Simulation summary

[PBEsol+D3] BiSb₃S₂Se₂Te₂ in Pm (remark: doubtful: it includes the strain energy of another functional's geometry): Sb₂SSeTe–Bi₂SSeTe mixing energy (Pm endmembers as reference) = -12.02 meV/atom